tetragonal BaCu₂Te₂ [I4/mmm, no. 139] / TM / volume: 24.7 Å³/atom
trigonal Nb₃Se₂Te₄ [P3m1, no. 156], at 4 GPa / r2SCAN+rVV10 / mean density of states in a window of roughly ±0.2 eV centred on E_F: 0.933 states/eV per atom
orthorhombic BaCaIr₂Ge₆ [Amm2, no. 38], at 6 GPa / r2SCAN meta-GGA / lowest optical phonon frequency at Γ (imaginary shown as negative): 81.86 cm⁻¹
rhombohedral Na₂SrPbI₆ [R3, no. 146] / r2SCAN meta-GGA / harmonic mean of the directional hole effective masses: 1.804 m_e
CdI2-type HfS₂, +3% shear strain between [1-100] and [11-20] / DFT-LDA / theoretical lowest direct bandgap: 1.740 eV
Al5As2P3 [R3m] / GFN1-xTB (tight binding) / volume: 21.5 Å³/atom
monoclinic Bi₂SbAsSe₂Te₄ [Pm, no. 6] / optB86b-vdW / volume: 30.8 Å³/atom
tetragonal ordered Sn₀.₅Si₀.₅O₂ [I-4, no. 82], -1.2% uniaxial strain along [100] / PET-OMat-S (machine-learned potential) / E_strained − E_unstrained: 0.291 meV per atom / tension-positive uniaxial stress: -0.430 GPa